First-principles data

LaCu2Si3 [P6/mmm] | SG4 | density of states N(E) averaged over approximately EF ± 0.2 eV: 0.297 states/eV per atom
Al1 Zr2 [I4/mmm], cell parameters taken from Ti2Al | DFT (PBEsol) | density of states N(E) averaged over approximately EF ± 0.2 eV: 0.741 states/eV per atom | mean carrier speed at the Fermi energy: 4.334 10⁵ m/s | direction-averaged Drude plasma frequency: 5.305 eV | intraband plasma energy for polarisation parallel to the basal plane: 5.917 eV | bare c-axis plasma frequency ωp,c: 3.794 eV | ρ0λ averaged over transport directions: 8.890 10⁻¹⁶ Ω m²
As1 Sb1 Ti2 Zr2 [I4mm] | r2SCAN+SOC | density of states N(E) averaged over approximately EF ± 0.2 eV: 0.559 states/eV per atom
W2RuAg [Cmmm] | HISS | density of states N(E) averaged over approximately EF ± 0.2 eV: 0.395 states/eV per atom